| Crystal | System | Functional | Remark | Result |
|---|---|---|---|---|
| N vacancy with 2 H atoms added near the interface between Si3N4 and the polar faces of Al0.25Ga0.75N | 1.2 Å into amorphous Si3N4 from interface 1 (metal-polar Al0.25Ga0.75N(0001)/Si3N4) | HSE06 hybrid DFT | one site in one model | net spin polarization N↑ − N↓ in charge state +1 0.00 μ_B |
| S on Si's site with added H near the interface of SiO2 on Si0.75Ge0.25(001) strained to Si | 3.9 Å into the Si0.75Ge0.25 from interface 1 | HSE06 hybrid DFT | one site in one model | net spin polarization N↑ − N↓ in charge state +1 0.00 μ_B |
| substitutional Zn on an Al site near the amorphous Al2O3/amorphous In3GaZn2O8 interface | 4-coordinated site (all O) in amorphous Al2O3, 1.3 Å away from interface 1 | HSE06 hybrid DFT | one site in one model | net spin polarization N↑ − N↓ in charge state 0 1 μ_B; closest-neighbor bond length of the Zn atom, to O, charge state 0 1.909 Å; IAO charge on the zinc atom (q = 0) 1.55 e; max. Hirshfeld spin per atom (O, q = 0) 0.52 μ_B |
| single Sn impurity in hydrogenated a-SiC with 42% H | charge state 0, ground-state site in each structural model, averaged over models | r2SCAN meta-GGA | the glass is a bond-switching model | net spin moment 0.0 μ_B |
| an adatom of Ni on free-standing monolayer 2H-WTe2 | - | HSE06 hybrid DFT | the same atoms are lower as another defect; such sites, shapes and spins missed their lab check | total spin magnetization for charge state 0 0.0 μ_B; shortest Ni–Te bond length, charge state 0 2.36 Å; height of the Ni atom above the outermost atomic plane (q = 0) 0.93 Å; Ni Bader charge, charge state 0 -0.11 e |
| substitutional Ti on an In site near the amorphous HfO2/amorphous In3GaZn2O8 interface | 6-coordinated site (all O) in amorphous In3GaZn2O8, 0.9 Å away from interface 2 | HSE06 hybrid DFT | one site in one model | net spin polarization N↑ − N↓ in charge state 0 1 μ_B; closest-neighbor bond length of the Ti atom, to O, charge state 0 1.921 Å; IAO charge on the titanium atom (q = 0) 1.44 e; max. Hirshfeld spin per atom (Ti, q = 0) 0.90 μ_B |
| extra O atom at an interstitial site near the amorphous SiO2/amorphous InGaZnO4 interface | defect 4.7 Å deep in amorphous InGaZnO4 from interface 1, attached to 1 In, 1 O and 1 Zn when its charge is +2, to 1 Ga, 1 In and 1 Zn when it is -2 | HSE06 hybrid DFT | one site in one model | net spin polarization N↑ − N↓ in charge state +2 0.00 μ_B; nearest-neighbour distance of the O atom (O–O), q = +2 1.455 Å; IAO charge on the oxygen atom (q = +2) -0.54 e |
| N vacancy plus H close to the interface between SiO2 and a polar face of Al0.25Ga0.75N | within Al0.25Ga0.75N at 1.3 Å from interface 1, formed by SiO2 and the metal-polar (0001) surface of Al0.25Ga0.75N | HSE06 hybrid DFT | one site in one model; its depth differs with its charge | net spin polarization N↑ − N↓ in charge state -2 0.00 μ_B; closest-neighbor bond length of the H atom, to Al, charge state -2 1.540 Å; IAO charge on the hydrogen atom (q = -2) -0.16 e |
| one F atom on free-standing monolayer 1H-WSe2 with two Se vacancies, one in each face and as close as they can be | where it lands | RPBE-D3(0) on r2SCAN+rVV10 geometries | - | total magnetic moment 1 μ_B |
| near-interface hydrogen interstitial in SiO2/Si(001) model 2 | distance to interface 1 = 3.9 Å, in a-SiO2, CN(H) = 1 at q = +1, CN(H) = 1 at q = -1 | HSE06 hybrid DFT | one site in one model; its rebonding leaves an atom further out short of a bond; the defect moves or rebonds away from this site | net spin polarization N↑ − N↓ in charge state -1 0.00 μ_B; nearest-neighbour distance of the H atom (H–H), q = -1 0.744 Å; IAO charge on the hydrogen atom (q = -1) 0.01 e |
| interstitial O close to the interfaces between SiO2 and both polar basal faces of 4H-SiC (model 3) | 0.7 Å into the amorphous SiO2 from interface 1, the Si face, (0001), of 4H-SiC against SiO2, bonded to 1 C + 1 Si at charge +2, bonded to 2 Si at charge -2 | HSE06 hybrid DFT | one site in one model | net spin polarization N↑ − N↓ in charge state +1 1 μ_B; closest-neighbor bond length of the O atom, to C, charge state +1 1.321 Å; IAO charge on the oxygen atom (q = +1) -0.47 e; max. Hirshfeld spin per atom (C, q = +1) 0.32 μ_B |
| Al vacancy near the interface of pseudomorphic Al0.5Ga0.5N on GaN(0001) | 1.0 Å inside Al0.5Ga0.5N, measured from interface 2 with the N-polar (000-1) face of GaN, bonded to 4 N | HSE06 hybrid DFT | one site in one model; a broken-symmetry spin state | net spin polarization N↑ − N↓ in charge state +1 0.00 μ_B; shortest N···N separation across the vacancy, charge state +1 3.56 Å; max. Hirshfeld spin per atom (N, q = +1) 0.76 μ_B |
| a Ge dangling bond (backed by two Ge and one Si) with added NH2 near the interface of SiO2 on relaxed Si0.25Ge0.75(001) | 0.5 Å into the Si0.25Ge0.75 from interface 2 | HSE06 hybrid DFT | one site in one model | net spin polarization N↑ − N↓ in charge state 0 0.00 μ_B |
| Ga_As near the interface of Al2O3-capped, cation-terminated In0.5Ga0.5As(001) | d = 8.0 Å from interface 1 on the In0.5Ga0.5As side, upper In0.5Ga0.5As (001) face with cation termination contacting Al2O3, 2×Ga + 2×In coordination | HSE06 hybrid DFT | one site in one model | net spin polarization N↑ − N↓ in charge state -1 1 μ_B; nearest-neighbour distance of the Ga atom (Ga–Ga), q = -1 2.399 Å; IAO charge on the gallium atom (q = -1) -0.33 e; max. Hirshfeld spin per atom (Ga, q = -1) 0.23 μ_B |
| V_O–F complex near the HfO2/GaN(0001) interface | interface 1, GaN (0001) (Ga face)/amorphous HfO2, d = 0.8 Å into the HfO2 | HSE06 hybrid DFT | one site in one model | net spin polarization N↑ − N↓ in charge state +1 0.00 μ_B; closest-neighbor bond length of the F atom, to Ga, charge state +1 1.916 Å; IAO charge on the fluorine atom (q = +1) -0.47 e |
| an As vacancy near the interface of HfO2 on GaAs(110) | 0.9 Å into the GaAs from interface 1, the upper (110) face of GaAs against HfO2, at a site bonded to 3 Ga + 1 Hf | HSE06 hybrid DFT | one site in one model; the defect moves or rebonds away from this site | net spin polarization N↑ − N↓ in charge state -2 1 μ_B; shortest Ga···Ga separation across the vacancy, charge state -2 2.59 Å; max. Hirshfeld spin per atom (As, q = -2) 0.35 μ_B |
| V_O–2H complex near the a-HfO2/a-SiO2 interface in model 2 | a-HfO2 side of interface 1, d = 1.0 Å | HSE06 hybrid DFT | one site in one model | net spin polarization N↑ − N↓ in charge state +2 0.00 μ_B |
| V_Si(H)_2 complex in the near-interface region of HfSiO4 on Si(001) | distance from interface 1 3.1 Å, within Si, upper (001) face adjoining HfSiO4 | HSE06 hybrid DFT | one site in one model | net spin polarization N↑ − N↓ in charge state +1 1 μ_B; max. Hirshfeld spin per atom (Si, q = +1) 0.30 μ_B |
| N on Si's site near the interface of pseudomorphic Si0.75Ge0.25 on Si(001) | 3.7 Å into the Si from interface 1, at a site bonded to 4 Si | HSE06 hybrid DFT | one site in one model | net spin polarization N↑ − N↓ in charge state 0 1 μ_B; closest-neighbor bond length of the N atom, to Si, charge state 0 1.836 Å; IAO charge on the nitrogen atom (q = 0) -0.96 e; max. Hirshfeld spin per atom (Si, q = 0) 0.48 μ_B |
| H interstitial near the GeO2–Ge(001) interface | bonded to 1 O (charge +1) or 1 Ge (charge -1), 2.5 Å into Ge from interface 2 | HSE06 hybrid DFT | one site in one model; its depth differs with its charge | net spin polarization N↑ − N↓ in charge state +1 0.00 μ_B; closest-neighbor bond length of the H atom, to O, charge state +1 0.994 Å; IAO charge on the hydrogen atom (q = +1) 0.40 e |
| interstitial H near the interface of HfO2 on Ge(001) | 0.2 Å into the amorphous HfO2 from interface 1, the upper (001) face of Ge against HfO2, bonded to 1 O at charge +1, bonded to 1 O at charge -1 | HSE06 hybrid DFT | one site in one model | net spin polarization N↑ − N↓ in charge state +1 0.00 μ_B; closest-neighbor bond length of the H atom, to O, charge state +1 0.965 Å; IAO charge on the hydrogen atom (q = +1) 0.39 e |
| a Ge vacancy near the interface of SiO2 on Si0.5Ge0.5(001) strained to Si | 2.1 Å into the Si0.5Ge0.5 from interface 1, at a site bonded to 2 Ge + 2 Si | HSE06 hybrid DFT | one site in one model; the defect moves or rebonds away from this site; its rebonding leaves an atom further out short of a bond | net spin polarization N↑ − N↓ in charge state 0 0.00 μ_B; shortest Si···Si separation across the vacancy, charge state 0 2.39 Å |
| an O vacancy near the interface of Al2O3 on In-terminated InAs(001) | 1.1 Å into the amorphous Al2O3 from interface 2, the lower cation-terminated (001) face of InAs against Al2O3, at a site bonded to 2 Al + 1 In | HSE06 hybrid DFT | one site in one model | net spin polarization N↑ − N↓ in charge state +2 0.00 μ_B; shortest Al-In distance across the vacancy in charge state +2 3.42 Å |
| Ga-site vacancy with H added, near the interface of SiO2 on the polar faces of GaN | at a depth of 3.3 Å in GaN, measured from interface 1 between its Ga face (0001) and SiO2 | HSE06 hybrid DFT | one site in one model | net spin polarization N↑ − N↓ in charge state -2 0.00 μ_B; closest-neighbor bond length of the H atom, to N, charge state -2 1.028 Å; IAO charge on the hydrogen atom (q = -2) 0.33 e |
| regular As-As bond with 2 added F atoms near the Al2O3/As-terminated GaAs(001) interface | distance from interface 1 1.0 Å, within GaAs, upper (001) face ending in As and adjoining Al2O3 | HSE06 hybrid DFT | one site in one model; the passivant doesn't stay bonded at the defect; the defect moves or rebonds away from this site | net spin polarization N↑ − N↓ in charge state -2 0.00 μ_B |
| Ni on Mo's site beside a vacancy of S in free-standing monolayer 2H-MoS2 | - | HSE06 hybrid DFT | such sites, shapes and spins missed their lab check | total spin magnetization for charge state -1 1 μ_B; shortest Ni–S bond length, charge state -1 2.20 Å; Ni Bader charge, charge state -1 0.56 e; total spin magnetization for charge state -2 2 μ_B; shortest Ni–S bond length, charge state -2 2.31 Å; Ni Bader charge, charge state -2 0.69 e |
| C replacing O, plus added H, near the interface of an amorphous HfO2 layer on amorphous InGaZnO4 | a-InGaZnO4 side of interface 1, d = 3.1 Å | HSE06 hybrid DFT | one site in one model; the passivant doesn't stay bonded at the defect; its depth differs with its charge | net spin polarization N↑ − N↓ in charge state +7 0.00 μ_B |
| extra O atom at an interstitial site near the amorphous HfO2/amorphous InGa3Zn2O8 interface | d = 3.4 Å from interface 2 into a-HfO2, first shell: 2 Hf / 1 O (charge +2), 3 Hf (charge -2) | HSE06 hybrid DFT | one site in one model; the defect moves or rebonds away from this site; its depth differs with its charge | net spin polarization N↑ − N↓ in charge state -1 1 μ_B; closest-neighbor bond length of the O atom, to Hf, charge state -1 2.016 Å; IAO charge on the oxygen atom (q = -1) -0.77 e; max. Hirshfeld spin per atom (O, q = -1) 0.63 μ_B |
| H interstitial near where Si3N4 meets the (1-100) face of GaN | 2.2 Å into GaN from interface 2, bonded to 1 N in charge state +1 and to 3 Ga in charge state -1 | HSE06 hybrid DFT | one site in one model; its rebonding leaves an atom further out short of a bond; the defect moves or rebonds away from this site; the H stays a proton, with its electrons on the stack's own atoms | net spin polarization N↑ − N↓ in charge state 0 1 μ_B; closest-neighbor bond length of the H atom, to N, charge state 0 1.018 Å; IAO charge on the hydrogen atom (q = 0) 0.27 e; max. Hirshfeld spin per atom (Ga, q = 0) 0.40 μ_B |
| In dangling bond (backed by two P and one O) with Si in place of the In near the interface of Al2O3 on In-terminated InP(001) | InP side of interface 2 with Al2O3 (lower InP(001) face, cation-terminated), distance 0.3 Å | HSE06 hybrid DFT | one site in one model; the defect moves or rebonds away from this site | net spin polarization N↑ − N↓ in charge state +2 0.00 μ_B; closest-neighbor bond length of the Si atom, to O, charge state +2 1.634 Å; IAO charge on the silicon atom (q = +2) 1.17 e |
| one B atom on free-standing monolayer 1H-WS2 with one S vacancy in the upper face | at the transition state for passing through | RPBE-D3(0) on r2SCAN+rVV10 geometries | bonds of the sheet break open | total magnetic moment 1 μ_B |
| Si vacancy near the Si3N4/Si(111) interface | 1.7 Å into the Si from interface 1, at a site bonded to 4 Si | HSE06 hybrid DFT | one site in one model; the defect moves or rebonds away from this site | net spin polarization N↑ − N↓ in charge state +1 1 μ_B; shortest Si···Si separation across the vacancy, charge state +1 3.08 Å; max. Hirshfeld spin per atom (Si, q = +1) 0.50 μ_B |